Compound & Method & Work of separation (WoS) [J/m2] & Minimum interfacial distance [Å] & Dipole potential step across the interface [eV] \\
\hline
hexagonal CdS(10$\bar{1}$0) on a tetragonal ThOSe(001) substrate & r²SCAN+rVV10 & 0.428 & 2.95 & 0.00687 \\